amorphous In-Ga-Zn-O (In:Ga:Zn = 3:1:1), In atom (bonded to 6 O; 3.62 Å from the defect) at an O vacancy with one H 2.8 Å away (charge -1; as H on metal; the missing O was bonded to 3 In and 1 Ga; the metals nearest to the vacant site are Ga at 1.4 Å, In at 2.0 Å, In at 2.5 Å, In at 3.6 Å and Ga at 3.9 Å) | r2SCAN (remark: such values missed their lab check, which had only other elements; a learned potential made the glass; metals trap two of the electrons, and in HSE06 such forms are almost never as stable as charge +1) | ¹¹⁵In NMR quadrupolar coupling parameter C_Q -111 MHz | quadrupolar asymmetry parameter η_Q 0.14
hydroxylated m-HfO2(-111) with terminal and bridging OH coverages of 2.3 and 2.3 nm⁻², Br atom (in Br3Si; bonded to Si, and to Hf of the surface; one of 2 alike) of reacted SiBr4 (split into Br3Si (on Hf and O) and Br (on Hf)), adsorption density 0.76 nm⁻² | PBEsol ΔSCF on r2SCAN+rVV10 geometries (remark: not checked against measurements; other products may be lower) | ΔBE(Br 3d5/2) vs. Br bonded to Si in SiBr4(g) -1.83 eV
reaction Ni(Me-amd)2* → Ni(CH3NC(CH3)NCH2)(Me-amd)* + H* on Al/Ni-terminated NiAl(110) precovered with 5.5 C2H5 per nm², 1.64 nm² cell, Me-amd: N,N'-dimethylacetamidinate | rev-vdW-DF2 (remark: this method missed its lab check on clean surfaces' barriers; the barrier may be far too high, as the path may not begin at the reactant's lowest pose; counts from the reactant's rearranged layer; the top may be too high, as its layer is in a higher form than the reactant's; the search may have missed a lower arrangement of the layer; getting through the layer probably has a higher barrier) | E_TS relative to the gas-phase reactant 0.98 eV
non-crystalline In2O3, O atom (bonded to 4 In; 3.65 Å from the defect) at interstitial H (charge -1; as H on metal; nearest metals In at 1.8 Å, In at 2.0 Å, In at 3.1 Å, In at 3.2 Å and In at 3.2 Å) | HSE06 on r2SCAN geometries (remark: such values missed their lab check; a learned potential made the glass; usually not the lowest form at this charge) | ¹⁷O quadrupolar coupling constant C_Q 2.62 MHz
glassy WO3, reaction W-O + H2 → W-H + H-O of one molecule with one W-O bond, at one 1.7 Å bond picked for a low product, with the attacked W bonded to 4 O, and the leaving O to 1 W | transition-state theory on r2SCAN+rVV10 (remark: not checked against measurements; a learned potential made the glass; its cells are open ones, with large voids; reducing the cations instead may be far more favourable; the attacked bond doesn't fully break; no tunnelling or back reaction) | log10 of the pre-exponential factor in s⁻¹ at 25 °C, including the zero-point contribution 11.6 | log10 of the pre-exponential factor in s⁻¹ at 400 °C, including the zero-point contribution 11.4 | log10 of the pre-exponential factor in s⁻¹ at 900 °C, including the zero-point contribution 11.2
a-HfO2-coated a-InGa3Zn2O8, O atom (bonded to 1 H at 0.98 Å and 2 Hf at 2.11 to 2.18 Å; bonded to the added H; 5.2 Å into the amorphous HfO2 from the interface) at interstitial H (charge +1; 5.7 Å into the amorphous HfO2 from the interface) in a stack | HSE06 ΔSCF (remark: atoms' shifts narrowly missed their lab check; one small model of the interface; includes a wider rearrangement of the stack) | O 1s core-level shift relative to the same atom in the defect-free structure 1.72 eV
one F atom on free-standing graphene with a four-atom hole (one C and its three neighbours) whose 6 rim atoms each carry one H | HSE06-D3(BJ) on r2SCAN+rVV10 geometries (remark: r2SCAN+rVV10 missed the one such barrier measured; only between two bound sites, not for getting free; leaving the opening costs more; partly strain, at r2SCAN+rVV10's lattice constant) | E_a for sheet penetration from the landing site 0.89 eV | penetration barrier with respect to the deepest adsorption minimum 1.03 eV
A-type La2O3, F_O–Zr_La, charge +1, spin 1/2, on the O site with 6 La at a mean 2.73 Å, about C1 symmetry, nucleus: La with 7 O at 2.34 to 2.78 Å, 6.39 Å from the atom with the most spin | PBEsol on HSE06 geometries | Voronoi spin population of the atom 0.006 electrons